First-principles data

When V5WC3 in P3m1 (on the lattice of Nb5WC3) is calculated with r2SCAN+SOC, the computed energy gap is 0.00 eV.